Relaxed structures from a DFT study of an O vacancy near the interface of orthorhombic HfO2(100) on amorphous SiO2

They can include metastable forms and reference structures, such as a clean host or a free molecule. Learned potentials proposed many of the starting structures, and made any amorphous part.

A periodic cell (Hf100O347Si74), relaxed in HSE06:
521
Lattice="11.312 11.2991 0 -11.2096 11.2991 0 0 0 25.829" pbc="T T T"
O -1.615 7.973 0.013
O -0.094 10.221 0.038
O -1.563 19.272 0.013
O -0.043 21.52 0.041
O -4.495 12.378 0.149
O 2.874 6.011 0.16
O -6.322 7.643 0.221
O 4.939 7.644 0.22
O 6.766 12.378 0.151
O 2.926 17.31 0.161
O 0.341 6.766 0.325
O -4.022 8.845 0.265
O 7.239 8.847 0.266
O -1.936 13.209 0.293
O 9.325 13.21 0.296
O 0.393 18.065 0.325
O -8.814 10.919 0.387
O 2.448 10.919 0.385
O -6.339 15.449 0.423
O 4.92 15.448 0.427
Hf -8.811 13.135 0.947
Hf 2.451 13.135 0.945
Hf -2.184 4.117 0.955
Hf 1.091 4.96 0.959
Hf -2.133 15.416 0.952
Hf 1.142 16.258 0.957
Hf -7.714 9.293 1.088
Hf 3.547 9.294 1.087
Hf -0.009 8.573 1.192
Hf 0.043 19.871 1.193
Hf 4.618 5.876 1.289
Hf -4.455 10.685 1.258
Hf 6.807 10.686 1.26
Hf 4.669 17.175 1.291
Hf -3.067 7.38 1.403
Hf -0.787 11.908 1.431
Hf 10.474 11.909 1.434
Hf -5.33 14.093 1.353
Hf 5.931 14.093 1.357
Hf -3.014 18.68 1.402
O -0.395 3.703 1.849
O -2.504 10.709 1.752
O 8.757 10.709 1.753
O -6.988 12.905 1.786
O 4.273 12.905 1.786
O -0.343 15.001 1.847
O -4.707 6.19 1.882
O 1.854 8.43 1.896
O -4.656 17.49 1.879
O 1.905 19.728 1.897
O 0.942 1.092 2.449
O 2.013 3.392 2.433
O -5.947 10.054 2.399
O 5.314 10.055 2.399
O 0.994 12.391 2.446
O -3.541 14.623 2.417
O 7.721 14.623 2.422
O 2.064 14.691 2.433
O -2.406 5.593 2.576
O -7.109 7.878 2.644
O -1.374 7.905 2.555
O 4.152 7.878 2.643
O -2.354 16.891 2.574
O -1.323 19.204 2.555
O 3.208 5.566 2.654
O -0.267 10.191 2.671
O -4.747 12.314 2.719
O 6.513 12.315 2.723
O 3.261 16.865 2.658
O -0.216 21.49 2.672
O 0.72 6.122 2.945
O 0.772 17.42 2.944
O -3.781 8.641 2.986
O 7.48 8.642 2.985
O -8.243 10.683 3.021
O 3.019 10.683 3.019
O -5.918 15.302 3.029
O 5.344 15.299 3.034
O -1.493 1.624 3.111
O -1.441 12.923 3.107
Hf 0.26 2.838 3.609
Hf -4.229 5.096 3.643
Hf 2.417 7.296 3.608
Hf -6.616 11.81 3.597
Hf 4.643 11.812 3.598
Hf 0.313 14.136 3.606
Hf -4.177 16.395 3.639
Hf 2.467 18.593 3.611
Hf -2.022 9.658 3.707
Hf 9.239 9.659 3.709
Hf 3.42 4.057 4.009
Hf -0.995 6.277 4.014
Hf -5.627 8.556 3.96
Hf 5.635 8.557 3.958
Hf -9.999 10.834 3.976
Hf 1.263 10.834 3.973
Hf -3.289 13.107 4.012
Hf 7.971 13.108 4.016
Hf 3.471 15.356 4.013
Hf -0.942 17.577 4.013
O -0.957 4.224 4.521
O -5.455 6.501 4.482
O 5.808 6.502 4.48
O 1.253 8.751 4.502
O -3.187 11.058 4.53
O 8.072 11.059 4.528
O -7.72 13.265 4.461
O 3.54 13.265 4.462
O -0.903 15.523 4.519
O 1.303 20.049 4.503
O 0.513 1.283 5.015
O -1.727 8.075 5.046
O -6.212 10.316 5.014
O 5.05 10.318 5.013
O 0.564 12.581 5.011
O -3.935 14.855 5.043
O -1.677 19.374 5.046
O 2.743 5.804 5.109
O 7.327 14.857 5.052
O 2.791 17.101 5.112
O 1.672 3.536 5.21
O -2.824 5.807 5.201
O -7.332 8.049 5.241
O 3.929 8.051 5.239
O -0.586 10.336 5.243
O 1.722 14.833 5.213
O -2.773 17.105 5.198
O -0.534 21.637 5.247
O -5.052 12.593 5.301
O 6.211 12.596 5.307
O 0.175 6.512 5.722
O -4.336 8.793 5.677
O 6.925 8.794 5.676
O -8.802 11.046 5.713
O 2.459 11.046 5.711
O -2.079 13.323 5.747
O -6.553 15.551 5.715
O 4.708 15.55 5.718
O 0.224 17.81 5.723
O 9.181 13.323 5.752
Hf -2.192 4.072 6.281
Hf 4.555 6.323 6.263
Hf 0.075 8.596 6.252
Hf -4.437 10.851 6.265
Hf 6.826 10.852 6.266
Hf -8.916 13.091 6.261
Hf 2.343 13.091 6.266
Hf -2.14 15.37 6.274
Hf 4.603 17.619 6.266
Hf 0.124 19.895 6.254
Hf 1.359 5.111 6.647
Hf -3.176 7.399 6.584
Hf -7.626 9.637 6.601
Hf 3.638 9.64 6.599
Hf -0.89 11.924 6.59
Hf 10.371 11.927 6.598
Hf -5.379 14.167 6.642
Hf -3.126 18.697 6.582
Hf 5.884 14.168 6.653
Hf 1.403 16.406 6.654
O -4.864 6.21 7.107
O 1.913 8.526 7.13
O -4.811 17.505 7.109
O 1.962 19.82 7.129
O -0.364 3.961 7.163
O -2.625 10.792 7.171
O 8.639 10.79 7.164
O -7.1 13.038 7.179
O 4.161 13.039 7.183
O -0.32 15.26 7.17
O 0.828 1.134 7.579
O -1.398 7.933 7.629
O -5.871 10.199 7.635
O 5.394 10.204 7.635
O 0.872 12.429 7.571
O -1.349 19.228 7.628
O 3.146 5.64 7.675
O -3.608 14.73 7.686
O 7.658 14.728 7.702
O 3.19 16.939 7.678
O -2.515 5.667 7.816
O -6.999 7.943 7.841
O 4.263 7.944 7.836
O -0.265 10.17 7.791
O -2.465 16.961 7.815
O -0.214 21.472 7.798
O 1.985 3.378 7.909
O -4.715 12.442 7.934
O 6.549 12.456 7.945
O 2.027 14.673 7.916
O 0.77 6.238 8.336
O -3.758 8.535 8.324
O 7.501 8.53 8.322
O 0.813 17.536 8.341
O -1.521 1.741 8.414
O -8.193 10.777 8.36
O 3.073 10.78 8.356
O -1.479 13.04 8.404
O -5.965 15.231 8.415
O 5.288 15.244 8.414
Hf 0.184 2.871 8.924
Hf -4.34 5.197 8.889
Hf 2.5 7.396 8.858
Hf -2.06 9.698 8.857
Hf 9.191 9.699 8.857
Hf -6.492 11.937 8.928
Hf 4.775 11.937 8.934
Hf 0.212 14.158 8.938
Hf -4.284 16.493 8.888
Hf 2.547 18.697 8.858
Hf -10.042 10.779 9.132
Hf 1.225 10.771 9.123
Hf -1.087 6.395 9.167
Hf -1.046 17.694 9.167
Hf 3.419 4.015 9.331
Hf -5.578 8.673 9.274
Hf 5.682 8.668 9.273
Hf -3.315 13.227 9.305
Hf 7.952 13.216 9.329
Hf 3.46 15.315 9.33
O 1.209 8.726 9.642
O 1.26 20.028 9.643
O -5.577 6.583 9.676
O 5.678 6.574 9.67
O -0.981 4.331 9.814
O -0.948 15.619 9.825
O 8.246 11.216 9.943
O -2.958 11.262 9.973
O -7.695 13.247 9.97
O 3.574 13.251 9.974
O 0.628 1.216 10.086
O 0.696 12.506 10.071
O 2.729 5.806 10.233
O -1.693 8.138 10.212
O -6.109 10.437 10.225
O 5.144 10.431 10.226
O 2.775 17.112 10.236
O -1.647 19.433 10.213
O -0.591 10.343 10.322
O -0.543 21.636 10.332
O -2.879 5.952 10.371
O -3.878 14.969 10.376
O 7.326 15.001 10.384
O -2.842 17.248 10.367
O -7.387 8.169 10.511
O 3.872 8.163 10.508
O 1.6 3.527 10.598
O 6.213 12.749 10.591
O -5.059 12.753 10.577
O 1.648 14.825 10.602
O 6.974 8.919 10.941
O -4.258 8.954 10.935
O 0.004 6.547 10.999
O -6.546 15.588 11.023
O 4.689 15.594 11.032
O 0.054 17.836 10.995
O -2.154 2.201 11.132
O -9.006 10.811 11.094
O 2.26 10.807 11.09
Hf 4.449 6.377 11.413
Hf 0.123 8.648 11.417
Hf 4.495 17.681 11.416
Hf 0.174 19.93 11.414
Hf -2.254 4.261 11.47
Hf -9.049 12.846 11.486
Hf 2.213 12.84 11.484
Hf -2.183 15.55 11.475
Hf 6.709 10.924 11.64
Hf -4.555 10.953 11.642
Hf -1.301 11.746 11.592
Hf 9.995 11.707 11.649
Hf 1.228 5.252 11.826
Hf -3.055 7.54 11.812
Hf 1.285 16.55 11.829
Hf -3.007 18.827 11.816
O -4.896 6.354 12.131
Hf -5.299 14.335 12.083
Hf 5.939 14.338 12.078
O -4.846 17.633 12.137
O 1.813 8.22 12.278
Hf -7.925 9.468 12.283
Hf 3.341 9.469 12.28
O 1.866 19.507 12.274
O -0.448 3.978 12.49
O -0.396 15.275 12.486
O 0.28 1.478 12.586
O 8.435 11.048 12.563
O -2.828 11.148 12.568
O 0.319 12.777 12.552
O 3.005 5.791 12.796
O 3.061 17.085 12.806
O -1.399 8.175 12.856
O -0.324 10.312 12.879
O -7.764 12.285 12.938
O 3.513 12.287 12.927
O -1.342 19.455 12.858
O -0.251 21.583 12.902
O -2.499 5.792 12.954
O -6.095 10.357 13.041
O 5.171 10.351 13.045
O -2.449 17.081 12.955
O -6.658 7.719 13.137
O 4.606 7.712 13.136
O -5.151 12.561 13.093
O 6.128 12.559 13.092
O 1.893 3.27 13.233
O 1.937 14.554 13.235
O -3.752 15.088 13.202
O 7.499 15.098 13.19
Si 0.282 2.865 13.389
Si 0.322 14.149 13.377
Si -5.174 7.216 13.543
Si 6.086 7.2 13.547
O 7.275 8.238 13.521
O -3.989 8.258 13.514
O -6.677 14.702 13.543
O 4.576 14.697 13.551
O 0.803 5.828 13.747
Si -6.444 11.804 13.748
Si 4.831 11.804 13.745
O 0.855 17.125 13.748
Si -0.952 9.286 13.979
Si -0.896 20.553 13.99
Si -3.463 5.145 14.11
Si -3.408 16.437 14.117
O -8.535 9.834 14.158
O 2.733 9.845 14.154
Si 3.164 3.498 14.348
Si 2.28 6.107 14.287
Si 2.33 17.397 14.294
Si 3.204 14.784 14.352
O -4.795 5.997 14.585
O -4.745 17.283 14.592
O -0.265 2.675 14.846
O 0.321 8.732 14.788
O -0.22 13.96 14.835
O 0.373 20.001 14.804
O 2.898 4.874 15.139
Si 1.893 8.911 15.147
O -2.078 9.609 15.095
O 9.187 9.593 15.1
O 2.935 16.159 15.146
O 2.538 7.421 15.16
O 2.596 18.71 15.169
Si 1.945 20.197 15.155
O -2.581 4.978 15.448
O -6.46 11.969 15.374
O 4.809 11.968 15.371
O -8.364 13.64 15.439
O 2.894 13.625 15.443
O -2.524 16.28 15.455
O -10.825 11.596 15.961
O 0.428 11.591 15.958
Si -0.235 1.763 16.176
Si -0.191 13.057 16.171
Si -7.124 13.123 16.333
Si 4.139 13.116 16.332
O -1.779 7.351 16.401
O -1.722 18.648 16.422
O 5.074 14.449 16.495
O -6.184 14.451 16.496
Si -2.071 8.94 16.586
O -1.741 12.859 16.577
O 9.526 12.86 16.578
Si -2.016 20.237 16.596
Si -1.88 5.769 16.686
O 1.814 9.51 16.67
Si -1.825 17.065 16.697
O 1.867 20.807 16.674
O -0.485 5.018 17.027
O -0.431 16.314 17.034
Si 0.581 10.45 17.121
Si 0.636 21.753 17.124
O 0.545 2.633 17.29
O 0.593 13.928 17.282
O -3.75 14.381 17.267
O 7.51 14.378 17.261
O -3.492 9.146 17.39
O 7.771 9.148 17.396
O -0.828 9.653 17.364
O -0.774 20.959 17.367
Si -5.206 14.89 17.704
Si 6.055 14.888 17.701
O -7.547 12.692 17.843
O 3.721 12.684 17.843
Si -2.56 13.471 17.82
Si 8.702 13.472 17.819
Si -0.223 3.812 18.09
O -2.664 5.573 18.068
Si -0.169 15.104 18.091
O -5.147 16.463 18.108
O 6.113 16.46 18.104
O -2.611 16.865 18.077
O -10.344 11.277 18.48
O 0.912 11.276 18.477
O -1.578 3.102 18.661
O -3.202 12.263 18.661
O 8.062 12.265 18.662
O -1.524 14.394 18.664
Si -4.205 8.908 18.855
Si 7.057 8.908 18.86
Si -3.958 5.807 18.964
O -5.68 14.066 19.006
O 5.585 14.064 19.005
Si -3.906 17.106 18.969
O -5.818 9.055 19.149
O 5.445 9.054 19.153
O 0.653 4.315 19.32
O -3.98 7.375 19.256
O 7.285 7.375 19.26
Si -6.977 13.157 19.306
Si 4.29 13.154 19.305
O 0.709 15.604 19.322
O 1.259 6.883 19.665
O 1.307 18.176 19.662
O -3.485 9.933 19.875
O 7.776 9.936 19.88
Si 0.329 10.922 19.94
Si -2.795 11.384 19.946
Si 8.468 11.386 19.948
Si 0.381 22.219 19.941
O -1.218 11.254 20.013
O 10.044 11.253 20.014
O 0.531 9.345 20.061
O -6.507 11.855 20.111
O 4.761 11.854 20.113
O 0.581 20.64 20.058
O 3.33 13.962 20.349
Si 1.202 16.715 20.35
O -3.823 5.063 20.383
Si 1.15 5.421 20.35
O -8.194 8.702 20.374
O 3.068 8.706 20.38
O -7.936 13.964 20.351
O -3.774 16.362 20.389
Si 1.535 8.213 20.548
Si 1.585 19.507 20.544
Si -6.59 8.779 20.57
Si 4.673 8.78 20.575
O 2.621 5.094 20.894
O 2.674 16.391 20.892
O -10.226 11.74 21.121
O 1.035 11.745 21.118
O -6.145 15.646 21.195
O 5.118 15.647 21.192
O -6.08 7.437 21.322
O 5.182 7.436 21.324
O -3.231 12.185 21.253
O 8.033 12.188 21.254
Si 3.55 3.899 21.4
Si 3.605 15.197 21.398
O 0.179 5.505 21.648
O 0.233 16.799 21.648
O -6.221 9.916 21.668
O 5.043 9.916 21.672
Si -6.533 11.486 21.689
Si 4.731 11.487 21.691
Si -4.643 15.917 21.67
Si 6.62 15.919 21.666
O 1.065 7.921 22.073
O 1.117 19.216 22.07
O -3.992 14.564 22.236
O 7.271 14.566 22.235
O -7.954 11.753 22.345
O 3.307 11.753 22.342
Si -3.978 12.97 22.407
Si 7.285 12.973 22.408
Si -9.526 11.961 22.542
Si 1.735 11.962 22.539
O -5.468 12.366 22.523
O 5.794 12.368 22.525
O -4.773 5.774 22.802
Si 0.449 6.607 22.811
O -4.724 17.07 22.807
Si 0.502 17.903 22.81
Si -5.805 7.023 22.865
Si 5.456 7.023 22.867
O 3.345 3.663 22.995
O 3.401 14.961 22.994
O 1.373 2.131 23.143
O 1.426 13.432 23.141
O 4.08 6.693 23.63
O 1.241 10.88 23.649
O 4.133 17.991 23.63
O -0.908 6.753 23.666
O -5.096 8.219 23.723
O 6.166 8.218 23.724
O -10.02 10.879 23.652
O -0.855 18.051 23.665
O 1.612 6.211 23.842
O -3.129 12.711 23.764
O 8.133 12.716 23.766
O 1.664 17.509 23.842
Si 2.497 2.845 24.111
Si 2.551 14.144 24.11
Si 2.82 6.952 24.644
Si 2.872 18.251 24.645
O -7.906 13.039 24.944
O 3.356 13.038 24.942
O 2.652 8.476 25.151
Si -5.394 8.676 25.225
Si 5.867 8.677 25.225
Si -10.113 11.063 25.236
Si 1.148 11.064 25.233
O 2.704 19.774 25.151
Si -1.114 6.429 25.255
Si -3.305 13.223 25.257
Si 7.956 13.224 25.26
Si -1.062 17.728 25.254
O 1.868 3.572 25.478
O -0.625 4.785 25.513
O 1.921 14.871 25.476
O -0.573 16.084 25.511
O -6.062 10.098 25.618
O 5.199 10.099 25.618
O -3.795 14.719 25.617
O 7.465 14.72 25.622
O 0.584 1.228 25.757
O -2.659 5.886 25.806
O 0.636 12.527 25.755
O -2.607 17.186 25.805
